Calculated properties

TiTe$_{2}$ [P6$_{3}$mc, No. 186], Bi replacing Te (site 1 of 2), 1-in-16 replacement; r2SCAN+D3(BJ); density of states within about 0.4 eV of the Fermi level: 0.452 states/eV per atom
Sc3Cu2Ga3 [Cmcm], Sn substituting for Ga (10-fold site), 1 in 18; DFT-r2SCAN; density of states within about 0.4 eV of the Fermi level: 0.557 states/eV per atom
Ba$_{4}$Sb$_{3}$ [I-43d, No. 220], neutral Sb self-interstitial, 28-atom supercell; rSCAN; density of states within about 0.4 eV of the Fermi level: 0.465 states/eV per atom
TaV$_{2}$SnS$_{8}$ [P2/m, No. 10], Al replacing vanadium (site 2 of 2), 1-in-4 replacement; DFT (LDA); density of states within about 0.4 eV of the Fermi level: 0.467 states/eV per atom; spin polarisation near the Fermi level: 51.56 %; net spin moment of the cell: 3.267 μB; largest spin moment on one atom: 1.321 μB
MgRu$_{2}$Ge$_{2}$ [P4/mbm, No. 127], neutral Mg antisite on the Ru site, 30-atom supercell; optB88-vdW; density of states within about 0.4 eV of the Fermi level: 0.369 states/eV per atom
Ba$_{3}$Cu$_{2}$Fe$_{2}$O$_{5}$Se$_{2}$ [Fmmm, No. 69], Pb replacing Cu, 1-in-4 replacement; r2SCAN+rVV10 (remark: not the ground state); density of states within about 0.4 eV of the Fermi level: 0.176 states/eV per atom; spin polarisation near the Fermi level: -77.98 %; net spin moment of the cell: 18.88 μB; largest spin moment on one atom: 3.777 μB
Ag$_{7}$Cu [P4/mmm, No. 123]; SG4; density of states within about 0.4 eV of the Fermi level: 0.281 states/eV per atom
Sc$_{6}$GeTe$_{5}$ [C2/m, No. 12]; HISS; density of states within about 0.4 eV of the Fermi level: 0.422 states/eV per atom
Ti$_{3}$Sn [Pm-3m, No. 221], Zn replacing Sn, 1-in-8 replacement; MS-PBEl; density of states within about 0.4 eV of the Fermi level: 1.352 states/eV per atom
CaRh$_{3}$Ga$_{2}$ [P6/mmm, No. 191], Pb replacing Ga, 1-in-12 replacement; r2SCAN+SOC; density of states within about 0.4 eV of the Fermi level: 0.545 states/eV per atom
Mn$_{2}$IrRhCo$_{2}$Al$_{2}$ [P-4m2, No. 115], neutral Co antisite on the Al site, 32-atom supercell; DFT-r2SCAN; density of states within about 0.4 eV of the Fermi level: 0.588 states/eV per atom; spin polarisation near the Fermi level: 26.73 %; net spin moment of the cell: 38.13 μB; largest spin moment on one atom: 3.385 μB
Ti6Ir5 [Cmmm], neutral Ir vacancy (site 1 of 3), 33-atom cell; DFT-HSE06; density of states within about 0.4 eV of the Fermi level: 0.542 states/eV per atom
Ir$_{4}$Cu$_{3}$Ni [Fmm2, No. 42]; TM; density of states within about 0.4 eV of the Fermi level: 1.024 states/eV per atom
Y3Ge5 [P-62c], Lu substituting for Y, 1 in 12; optB88-vdW; density of states within about 0.4 eV of the Fermi level: 0.315 states/eV per atom
Sc$_{3}$PtC [Imma, No. 74], neutral Sc vacancy (15-fold site), 30-atom supercell; DFT-PBEsol; density of states within about 0.4 eV of the Fermi level: 0.758 states/eV per atom
TiAl3N4 [I4/mmm], Pb substituting for Ti, 20% Pb; rSCAN; density of states within about 0.4 eV of the Fermi level: 0.273 states/eV per atom
LaScNi2Ga2 [P-3m1], neutral Ga-on-Sc antisite, 24-atom cell; DFT-r2SCAN; density of states within about 0.4 eV of the Fermi level: 0.659 states/eV per atom
MgRh$_{2}$PtB [P4/mmm, No. 123]; optB88-vdW; density of states within about 0.4 eV of the Fermi level: 0.643 states/eV per atom
MnRh$_{2}$TeO$_{8}$ [P2/m, No. 10], neutral O vacancy (next to 2 Rh and 1 Te), 24-atom supercell; DFT-PBEsol; density of states within about 0.4 eV of the Fermi level: 0.463 states/eV per atom; spin polarisation near the Fermi level: 9.79 %; net spin moment of the cell: 4.277 μB; largest spin moment on one atom: 2.153 μB
MgTiPdIn [P4mm, No. 99]; BEEF-vdW; density of states within about 0.4 eV of the Fermi level: 0.839 states/eV per atom
Ta$_{5}$BGe$_{3}$ [P6$_{3}$/mcm, No. 193], neutral Ta vacancy (8-fold site), 36-atom supercell; SOGGA; density of states within about 0.4 eV of the Fermi level: 0.408 states/eV per atom
ordered LaRh$_{2}$Ga$_{1.5}$Al$_{0.5}$ [P-4m2, No. 115]; HISS; density of states within about 0.4 eV of the Fermi level: 0.400 states/eV per atom
CuAlGe [F-43m, No. 216], neutral Al self-interstitial, 24-atom supercell; optB86b-vdW; density of states within about 0.4 eV of the Fermi level: 0.282 states/eV per atom
Hf$_{2}$Zr$_{5}$C$_{7}$ [R-3m, No. 166], neutral C vacancy (site 2 of 4), 42-atom supercell; DFT-PBEsol; density of states within about 0.4 eV of the Fermi level: 0.181 states/eV per atom